DFT results

1. Zr4TaNb3N8 in Amm2, no. 38, neutral vacant Nb site (VNb) (site 1 of 3), 32-atom cell, chemical potentials of the pure elements: GGA-PBEsol defect formation enthalpy ΔH_f 2.24 eV
2. Y2RhAl8 in P4/mmm, no. 123, neutral interstitial He (He_i), 33-atom cell, chemical potentials of the pure elements: HSE (remark: doubtful: it includes the strain energy of another functional's geometry) defect formation enthalpy ΔH_f 1.37 eV
3. Pd2AuSi4 in R-3m, no. 166, neutral Si-on-Au antisite (SiAu), 28-atom cell, chemical potentials of the pure elements: TPSS (remark: doubtful: it includes the strain energy of another functional's geometry) defect formation enthalpy ΔH_f 0.54 eV
4. Sc6NiZn5 in Cmmm, no. 65, neutral Zn-on-Sc antisite (ZnSc) (next to 1 Ni, 6 Sc and 7 Zn), 36-atom cell, chemical potentials of the pure elements: r²SCAN defect formation enthalpy ΔH_f 0.82 eV
5. Ba2VN3 in Cmcm, no. 63, neutral vacant N site (Va_N) (5-fold site), 36-atom cell, chemical potentials of the pure elements: HSE (remark: doubtful: it includes the strain energy of another functional's geometry) defect formation enthalpy ΔH_f 2.36 eV
6. Ni3Sb in Pm-3n, no. 223, neutral vacant Ni site (VNi), 32-atom cell, Sb-rich growth conditions: HSE (remark: doubtful: it includes the strain energy of another functional's geometry) defect formation enthalpy ΔH_f 0.05 eV
7. V2CoGa in P4/mmm, no. 123, neutral Co-on-Ga antisite (Co_Ga), 32-atom cell, chemical potentials of the pure elements: r²SCAN+rVV10 defect formation enthalpy ΔH_f 0.58 eV
8. FePtCu in Imm2, no. 44, neutral Fe-on-Cu antisite (FeCu), 27-atom cell, chemical potentials of the pure elements: SevenNet-l3i5 (machine-learned potential) (remark: doubtful: it relaxed to a cell whose proportions differ from the given one's by over 8%) defect formation enthalpy ΔH_f -0.14 eV
9. GaBP2 in Pmc2_1, no. 26, neutral vacant B site (VB), 32-atom cell, chemical potentials of the pure elements: GGA-PBEsol defect formation enthalpy ΔH_f 2.54 eV
10. GdNi2O4 in I4_1/a, no. 88, neutral vacant O site (VO), 28-atom cell, chemical potentials of the pure elements: r²SCAN (remark: doubtful: it includes the strain energy of another functional's geometry) defect formation enthalpy ΔH_f 3.43 eV
11. InAl7PAs7 in Cm, no. 8, neutral interstitial H (H_i), 32-atom cell, chemical potentials of the pure elements: TM (remark: doubtful: it includes the strain energy of another functional's geometry) defect formation enthalpy ΔH_f 1.71 eV
12. antimony sulfobromide (SbSBr) in Pnma, no. 62, neutral S-on-Sb antisite (SSb), 24-atom cell, chemical potentials of the pure elements: LDA (remark: doubtful: it includes the strain energy of another functional's geometry) defect formation enthalpy ΔH_f 1.85 eV
13. Y3PdIn5 in P31m, no. 157, neutral In self-interstitial (In_i), 27-atom cell, chemical potentials of the pure elements: PET-OMAD-S (machine-learned potential) (remark: doubtful: a label or description may not fit the structure that was computed) defect formation enthalpy ΔH_f 1.85 eV
14. strontium orthostannate (Sr2SnO4) in Pbam, no. 55, neutral vacant Sr site (VSr), 28-atom cell, chemical potentials of the pure elements: LDA (remark: doubtful: it includes the strain energy of another functional's geometry) defect formation enthalpy ΔH_f 9.54 eV
15. In5Ga2As7 in R3m, neutral In vacancy (site 2 of 5), 42-atom cell, from the pure elements: PET-OMat-S+D3(BJ) (machine-learned potential) defect formation enthalpy ΔH_f 2.78 eV
16. RhCu2Al4 in Cmmm, no. 65, neutral Cu-on-Rh antisite (CuRh), 42-atom cell, chemical potentials of the pure elements: MACE-MPA-0 (machine-learned potential) defect formation enthalpy ΔH_f 2.26 eV
17. Ni8Cu3 in C2/m, neutral Cu-on-Ni antisite (next to 2 Cu and 10 Ni), 33-atom cell, Ni-rich: GGA-PBEsol defect formation enthalpy ΔH_f -0.06 eV
18. Sn2F3Cl in P2_13, no. 198, neutral vacant Cl site (VCl), 24-atom cell, chemical potentials of the pure elements: r²SCAN defect formation enthalpy ΔH_f 3.76 eV
19. CoMoP2 in P6_3/mmc, no. 194, neutral vacant Co site (VCo), 32-atom cell, chemical potentials of the pure elements: SevenNet-l3i5 (machine-learned potential) defect formation enthalpy ΔH_f 0.81 eV
20. Nb3ReSe8, neutral vacant Se site (VSe) (site 2 of 4) in a sheet, 36-atom cell, chemical potentials of the pure elements: PET-OMat-S (machine-learned potential) defect formation enthalpy ΔH_f 2.48 eV
21. RhZn2Al6 in P31m, no. 157, neutral vacant Al site (VAl) (13-fold site), 27-atom cell, chemical potentials of the pure elements: r²SCAN defect formation enthalpy ΔH_f 0.49 eV
22. Y3SeS2 in P-3m1, no. 164, neutral S self-interstitial (S_i), 24-atom cell, chemical potentials of the pure elements: GGA-PBEsol defect formation enthalpy ΔH_f 1.51 eV
23. Al6P2As3Sb in P3m1, no. 156, neutral P-on-Sb antisite (PSb), 48-atom cell, chemical potentials of the pure elements: MACE-MPA-0 (machine-learned potential) defect formation enthalpy ΔH_f -1.10 eV
24. BaSrGeO4 in P2_1/m, no. 11, neutral vacant O site (VO) (site 3 of 3), 28-atom cell, chemical potentials of the pure elements: TM (remark: doubtful: it includes the strain energy of another functional's geometry) defect formation enthalpy ΔH_f 4.17 eV
25. Hf2TiCu4Si4 in C2/m, neutral Si vacancy (next to 6 Cu, 2 Hf and 1 Ti), 33-atom cell, from the pure elements: r²SCAN+SOC (remark: doubtful: it includes the strain energy of another functional's geometry) defect formation enthalpy ΔH_f 1.99 eV
26. NbWMo2 in P4/mmm, no. 123, neutral Mo-on-Nb antisite (MoNb), 32-atom cell, chemical potentials of the pure elements: r²SCAN+SOC defect formation enthalpy ΔH_f 0.29 eV
27. Sc4Sb2PS in P2/m, no. 10, neutral Sc-on-Sb antisite (ScSb) (site 1 of 2), 32-atom cell, chemical potentials of the pure elements: LDA (remark: doubtful: it includes the strain energy of another functional's geometry) defect formation enthalpy ΔH_f 3.55 eV
28. PdCu2 in I4/mmm, no. 139, neutral Cu-on-Pd antisite (CuPd), 27-atom cell, Pd-rich growth conditions: r²SCAN defect formation enthalpy ΔH_f 0.60 eV
29. CsTlIn2I4 in P2/m, no. 10, neutral vacant I site (VI) (next to 1 Cs, 3 In and 2 Tl), 32-atom cell, chemical potentials of the pure elements: WC (remark: doubtful: it includes the strain energy of another functional's geometry) defect formation enthalpy ΔH_f 3.07 eV
30. Ba3FeSn2O9 in P-3m1, no. 164, neutral vacant Ba site (VBa) (site 1 of 2), 30-atom cell, chemical potentials of the pure elements: r²SCAN defect formation enthalpy ΔH_f 9.51 eV
31. Sr2PdCu4Sb3 in P-4m2, no. 115, neutral interstitial Ar (Ar_i), 30-atom cell, chemical potentials of the pure elements: HSE (remark: doubtful: it includes the strain energy of another functional's geometry) defect formation enthalpy ΔH_f 4.00 eV
32. Nb2RuSi2 in C2/m, neutral Si-on-Nb antisite, 30-atom cell, from the pure elements: HSE (remark: doubtful: it includes the strain energy of another functional's geometry) defect formation enthalpy ΔH_f 2.15 eV